Simulation summary

At the r²SCAN level, cubic Li2BiSb in Fm-3m (wavelength: 300, thickness: 10) shows a redness a* of 0.00, a yellowness b* of 1, a chroma C* of 1, a share of sunlight that a flat surface absorbs of 4 %, a share of daylight that a film 10 nm thick passes of 47 % and a width of the hyperbolic range of photon energy of 0.00 eV.
At the PBEsol level, hexagonal CaTaN2 in P63/mmc (wavelength: 555, thickness: 200) shows a redness a* of 2, a yellowness b* of -19, a chroma C* of 19, a share of sunlight that a flat surface absorbs of 51 %, a transmittance of daylight through a film 200 nm thick of 3 % and a width of the hyperbolic range of photon energy of 0.37 eV.
According to r2SCAN+rVV10, triclinic In11Ta4F24 in P-1 (wavelength: 633, thickness: 10) has a redness a* of -1, a yellowness b* of -1, a chroma C* of 1, a share of sunlight that a flat surface absorbs of 47 %, a transmittance of daylight through a film 10 nm thick of 53 % and a width of the hyperbolic range of photon energy of 0.92 eV.
At the PBEsol level, tetragonal Ba3Nb2O7 in I4/mmm (wavelength: 633, thickness: 200) shows a redness a* of 20, a yellowness b* of -20, a chroma C* of 29, a share of sunlight that a flat surface absorbs of 54 %, a transmittance of daylight through a film 200 nm thick of 55 % and a width of the hyperbolic range of photon energy of 0.53 eV.
According to PBEsol, tetragonal ScHfN2 in I41/amd (wavelength: 633, thickness: 10) has a redness a* of 32, a yellowness b* of 58, a chroma C* of 67, a share of sunlight that a flat surface absorbs of 29 %, a transmittance of daylight through a film 10 nm thick of 91 % and a width of the hyperbolic range of photon energy of 0.00 eV.
According to r²SCAN, SrCu2Ga in R-3m (wavelength: 497, thickness: 10) has a redness a* of 8, a yellowness b* of 8, a chroma C* of 12, a share of sunlight that a flat surface absorbs of 33 %, a transmittance of daylight through a film 10 nm thick of 53 % and a width of the hyperbolic range of photon energy of 0.47 eV.
At the PBEsol level, Sn3TaS8 in P-3m1 (wavelength: 633, thickness: 200) shows a redness a* of 0.00, a yellowness b* of 4, a chroma C* of 4, a share of sunlight that a flat surface absorbs of 68 %, a transmittance of daylight through a film 200 nm thick of 0.0 % and a width of the hyperbolic range of photon energy of 0.28 eV.
According to PBEsol, Li12Zn3Al3Sn2 in R3m (wavelength: 800, thickness: 10) has a redness a* of -9, a yellowness b* of -21, a chroma C* of 23, a share of sunlight that a flat surface absorbs of 36 %, a transmittance of daylight through a film 10 nm thick of 47 % and a width of the hyperbolic range of photon energy of 0.00 eV.
According to PBEsol, cubic RuOsAl2 in Fm-3m (wavelength: 633, thickness: 10) has a redness a* of 32, a yellowness b* of -5, a chroma C* of 33, a share of sunlight that a flat surface absorbs of 30 %, a transmittance of daylight through a film 10 nm thick of 64 % and a width of the hyperbolic range of photon energy of 0.00 eV.
According to r2SCAN+rVV10, triclinic Sr2C7P in P-1 (wavelength: 633, thickness: 10) has a redness a* of -2, a yellowness b* of -15, a chroma C* of 15, a share of sunlight that a flat surface absorbs of 63 %, a transmittance of daylight through a film 10 nm thick of 82 % and a width of the hyperbolic range of photon energy of 1.32 eV.
At the r²SCAN level, rhombohedral BaCd4As3 in R-3m (wavelength: 1550, thickness: 10) shows a redness a* of 2, a yellowness b* of -10, a chroma C* of 10, a share of sunlight that a flat surface absorbs of 60 %, a transmittance of daylight through a film 10 nm thick of 39 % and a width of the hyperbolic range of photon energy of 0.26 eV.
According to r²SCAN, HgTaS2 in Pbcm (wavelength: 835, thickness: 10) has a redness a* of 6, a yellowness b* of -8, a chroma C* of 10, a share of sunlight that a flat surface absorbs of 60 %, a transmittance of daylight through a film 10 nm thick of 72 % and a width of the hyperbolic range of photon energy of 1.49 eV.